First-principles data

ωB97X-D3(BJ) predicts that gaseous HfCp2(OMe)2⁺ (doublet, cation of: bis(cyclopentadienyl)dimethoxohafnium) has an E_ZPE of 6.864 eV.
ωB97X-D3(BJ) predicts that gaseous InH(OH2) (name: aquahydridoindium) has an E_ZPE of 0.766 eV, a min. harmonic vib. freq. of 160 1/cm and a highest harmonic frequency of 3918 1/cm.
ωB97X-D3(BJ) gives gaseous VO(OH) (name: hydroxooxovanadium) an E_ZPE of 0.418 eV.
ωB97X-D3(BJ) gives gaseous Si(OH)3(OMe)⁺ (doublet, cation of: trihydroxy(methoxy)silane) an E_ZPE of 2.254 eV.
ωB97X-D3(BJ) predicts that gaseous i-C3F7OCH3⁺ (doublet, cation of: heptafluoroisopropyl methyl ether) has an E_ZPE of 2.173 eV.
ωB97X-D3(BJ) gives gaseous SbEt (name: ethylantimony) an E_ZPE of 1.764 eV, a min. harmonic vib. freq. of 214 1/cm and a highest harmonic frequency of 3134 1/cm.
ωB97X-D3(BJ) predicts that gaseous SbCl2(OEt)⁺ (doublet, cation of: dichloro(ethoxo)antimony) (remark: the ion is at best metastable) has an E_ZPE of 1.887 eV.
ωB97X-D3(BJ) gives gaseous MoF3Cl3⁺ (doublet, cation of: trichlorotrifluoromolybdenum) an E_ZPE of 0.318 eV, a min. harmonic vib. freq. of 55 1/cm and a highest harmonic frequency of 785 1/cm.